Within HSE06, HfO2:Sm (12.5 cat%) in the monoclinic P21/c phase with compensating V_O on 3.12% of sites (stress-free, one quasi-random Hf28Sm4O62 cell) (remark: not checked against measurements) is found to have an orientationally averaged ε∞ of 4.19.
Within LDA, the tetragonal polymorph of Hf0.25Zr0.75O2 (P42/nmc) (stress-free, one quasi-random Zr24Hf8O64 cell) (remark: not checked against measurements) is found to have an orientationally averaged ε∞ of 5.50.
Within GGA-PBEsol, tetragonal (P42/nmc) ZrO2 with Ga on 6.25% of the cation sites and compensating vacancies on 1.56% of the O sites (clamped to the polar phase's (001) plane at +1% biaxial strain, in its own lowest orientation, one quasi-random Zr30Ga2O63 cell) (remark: not checked against measurements; the tetragonal cell is distorted, and is tetragonal only on average) is found to have an orientationally averaged ε∞ of 5.17.
Mg-doped tetragonal (P42/nmc) ZrO2 with Mg on 3.12% of cation sites and compensating vacancies on 1.56% of O sites (clamped to the polar phase's (001) plane at 0% biaxial strain, in its own lowest orientation, one quasi-random Zr31MgO63 cell) was studied in r²SCAN (remark: not checked against measurements), where its orientationally averaged ε∞ equals 4.97.
the tetragonal polymorph of Hf0.5Zr0.5O2 (P42/nmc) (clamped to the polar phase's (011) plane at -2% biaxial strain, in its own lowest orientation, one quasi-random Hf16Zr16O64 cell) was studied in LDA (remark: not checked against measurements), where its orientationally averaged ε∞ equals 5.42.
Within GGA-PBEsol, tetragonal (P42/nmc) ZrO2 with La on 12.5% of the cation sites and compensating vacancies on 3.12% of the O sites (clamped to the polar phase's (111) plane at -2% biaxial strain, in its own lowest orientation, one quasi-random Zr28La4O62 cell) (remark: not checked against measurements; the tetragonal cell is distorted, and is tetragonal only on average) is found to have an orientationally averaged ε∞ of 5.44.
polar orthorhombic (Pca21) HfO2 with Ce on 9.38% of the cation sites (stress-free, one quasi-random Hf29Ce3O64 cell) was studied in r²SCAN (remark: not checked against measurements), where its orientationally averaged ε∞ equals 4.93.
Within LDA, HfO2, tetragonal, S.G. P42/nmc, cation sites 6.25% Al and 6.25% Ta (clamped to the polar phase's (001) plane at -2% biaxial strain, in its own lowest orientation, one quasi-random Hf28Al2Ta2O64 cell) (remark: not checked against measurements; the tetragonal cell is distorted, and is tetragonal only on average) is found to have an orientationally averaged ε∞ of 5.09.
Fe-doped polar orthorhombic Hf0.5Zr0.5O2 (Pca2₁) with Fe on 6.25% of cation sites and charge-compensating vacancies on 1.56% of O sites (stress-free, one quasi-random Hf15Zr15Fe2O63 cell) was studied in GGA-PBEsol (remark: not checked against measurements), where its orientationally averaged ε∞ equals 5.50.
Within GGA-PBEsol, polar orthorhombic (Pca21) ZrO2 with Sn on 3.12% of the cation sites (stress-free, one quasi-random Zr31SnO64 cell) (remark: not checked against measurements) is found to have an orientationally averaged ε∞ of 5.51.
Within HSE06, Si-doped monoclinic ZrO2 (P21/c, 12.5% of cation sites) with the dopants successively filling adjacent cation planes perpendicular to the a axis of the polar phase (stress-free, Zr28Si4O64 cell) (remark: not checked against measurements) is found to have an orientationally averaged ε∞ of 4.37.
Al-doped tetragonal (P42/nmc) HfO2 with Al on 12.5% of cation sites and compensating vacancies on 3.12% of O sites (clamped to the polar phase's (111) plane at +2% biaxial strain, in its own lowest orientation, one quasi-random Hf28Al4O62 cell) was studied in LDA (remark: not checked against measurements; the tetragonal cell is distorted, and is tetragonal only on average), where its orientationally averaged ε∞ equals 4.83.
Within LDA, Hf0.75Zr0.25O2:La (6.25 cat%) in the monoclinic P21/c phase with compensating V_O on 1.56% of sites (stress-free, one quasi-random Hf23Zr7La2O63 cell) (remark: not checked against measurements) is found to have an orientationally averaged ε∞ of 5.05.
Within r2SCAN+rVV10, tetragonal (P42/nmc) Hf0.5Zr0.5O2 with Ge on 6.25% of the cation sites (clamped to the polar phase's (111) plane at -1% biaxial strain, in its own lowest orientation, one quasi-random Hf15Zr15Ge2O64 cell) (remark: not checked against measurements; the tetragonal cell is distorted, and is tetragonal only on average) is found to have an orientationally averaged ε∞ of 4.82.
La,Ce-codoped polar orthorhombic (Pca2_1) ZrO2 with La on 6.25% and Ce on 3.12% of the cation sites and compensating vacancies on 1.56% of the O sites (stress-free, one quasi-random Zr29La2CeO63 cell) was studied in r²SCAN (remark: not checked against measurements), where its orientationally averaged ε∞ equals 5.05.
P42/nmc Hf0.5Zr0.5O2 containing 6.25 cation% Ge and non-compensating O vacancies on 3.12% of the O sublattice (stress-free, one quasi-random Hf15Zr15Ge2O62 cell) was studied in r²SCAN (remark: not checked against measurements; the tetragonal cell is distorted, and is tetragonal only on average; the cell is held, and may deform if free), where its orientationally averaged ε∞ equals 4.94.
Within r²SCAN, monoclinic (P21/c) Hf0.5Zr0.5O2 with Ga on 9.38% of the cation sites and V on 9.38% of the cation sites (stress-free, one quasi-random Hf13Zr13Ga3V3O64 cell) (remark: not checked against measurements) is found to have an orientationally averaged ε∞ of 4.91.
Within r2SCAN+rVV10, Ca-doped tetragonal (P42/nmc) ZrO2 with Ca on 6.25% of cation sites and compensating vacancies on 3.12% of O sites (clamped to the polar phase's (111) plane at -2% biaxial strain, in its own lowest orientation, one quasi-random Zr30Ca2O62 cell) (remark: not checked against measurements; the tetragonal cell is distorted, and is tetragonal only on average) is found to have an orientationally averaged ε∞ of 4.96.
Within LDA, tetragonal (P42/nmc) HfO2 (clamped to the polar phase's (001) plane at 0% biaxial strain, in its own lowest orientation) (remark: not checked against measurements) is found to have an orientationally averaged ε∞ of 5.19.
Within r2SCAN+rVV10, Y,Ce-codoped polar orthorhombic (Pca2_1) Hf0.5Zr0.5O2 with Y on 12.5% and Ce on 6.25% of the cation sites and compensating vacancies on 3.12% of the O sites (stress-free, one quasi-random Hf13Zr13Y4Ce2O62 cell) (remark: not checked against measurements; the polar phase is strongly distorted; a more distorted form of the stress-free polar phase is lower) is found to have an orientationally averaged ε∞ of 4.87.
tetragonal (P42/nmc) HfO2 with Ba on 3.12% of the cation sites and compensating vacancies on 1.56% of the O sites (clamped to the polar phase's (001) plane at +1% biaxial strain, in its own lowest orientation, one quasi-random Hf31BaO63 cell) was studied in r2SCAN+rVV10 (remark: not checked against measurements; the tetragonal cell is distorted, and is tetragonal only on average), where its orientationally averaged ε∞ equals 4.69.
Al,Ce-codoped t-Hf0.5Zr0.5O2 (P42/nmc) with 6.25% Al and 3.12% Ce on the cation sublattice and 1.56% of O sites vacant for charge compensation (stress-free, one quasi-random Zr15Hf14Al2CeO63 cell) was studied in LDA (remark: not checked against measurements; the tetragonal cell is distorted, and is tetragonal only on average; the cell is held, and may deform if free), where its orientationally averaged ε∞ equals 5.30.
Within r2SCAN+rVV10, La-doped tetragonal (P42/nmc) HfO2 with La on 6.25% of cation sites and compensating vacancies on 1.56% of O sites (clamped to the polar phase's (111) plane at +2% biaxial strain, in its own lowest orientation, one quasi-random Hf30La2O63 cell) (remark: not checked against measurements; the tetragonal cell is distorted, and is tetragonal only on average) is found to have an orientationally averaged ε∞ of 4.67.
Within HSE06, Te-doped tetragonal HfO2 (P42/nmc) with 12.5% of the cation sites substituted (stress-free, one quasi-random Hf28Te4O64 cell) (remark: not checked against measurements; the tetragonal cell is distorted, and is tetragonal only on average) is found to have an orientationally averaged ε∞ of 4.51.
Within r²SCAN, ZrO2 with the monoclinic P21/c structure and dual cation substitution by Ba (6.25%) and Mo (6.25%) (stress-free, one quasi-random Zr28Ba2Mo2O64 cell) (remark: not checked against measurements; the monoclinic phase is strongly distorted) is found to have an orientationally averaged ε∞ of 4.92.
Within LDA, monoclinic (P21/c) HfO2 with Al on 3.12% of the cation sites and Nb on 3.12% of the cation sites (stress-free, one quasi-random Hf30AlNbO64 cell) (remark: not checked against measurements) is found to have an orientationally averaged ε∞ of 5.02.
Within LDA, tetragonal (P42/nmc) Hf0.5Zr0.5O2 with La on 12.5% of the cation sites and compensating vacancies on 3.12% of the O sites (stress-free, one quasi-random Hf14Zr14La4O62 cell) (remark: not checked against measurements; the tetragonal cell is distorted, and is tetragonal only on average) is found to have an orientationally averaged ε∞ of 5.28.
tetragonal (P42/nmc) ZrO2 with V on 12.5% of the cation sites and N on 6.25% of the anion sites (stress-free, one quasi-random Zr28V4O60N4 cell) was studied in r²SCAN (remark: not checked against measurements; the tetragonal cell is distorted, and is tetragonal only on average), where its orientationally averaged ε∞ equals 5.45.
Co-doped tetragonal (P42/nmc) Hf0.5Zr0.5O2 with Co on 3.12% of cation sites and compensating vacancies on 1.56% of O sites (stress-free, one quasi-random Zr16Hf15CoO63 cell) was studied in GGA-PBEsol (remark: not checked against measurements; the cell is held, and may deform if free), where its orientationally averaged ε∞ equals 5.39.
Within r2SCAN+rVV10, Y,Ga-codoped polar orthorhombic (Pca2_1) Hf0.5Zr0.5O2 with Y on 3.12% and Ga on 3.12% of the cation sites and compensating vacancies on 1.56% of the O sites (stress-free, one quasi-random Hf15Zr15YGaO63 cell) (remark: not checked against measurements) is found to have an orientationally averaged ε∞ of 4.83.
Gd,Ge-codoped polar orthorhombic (Pca2_1) ZrO2 with Gd on 6.25% and Ge on 3.12% of the cation sites and compensating vacancies on 1.56% of the O sites (stress-free, one quasi-random Zr29Gd2GeO63 cell) was studied in HSE06 (remark: not checked against measurements), where its orientationally averaged ε∞ equals 4.59.
Within LDA, Sr-doped tetragonal (P42/nmc) HfO2 with Sr on 6.25% of cation sites and compensating vacancies on 3.12% of O sites (clamped to the polar phase's (111) plane at +2% biaxial strain, in its own lowest orientation, one quasi-random Hf30Sr2O62 cell) (remark: not checked against measurements; the tetragonal cell is distorted, and is tetragonal only on average) is found to have an orientationally averaged ε∞ of 5.02.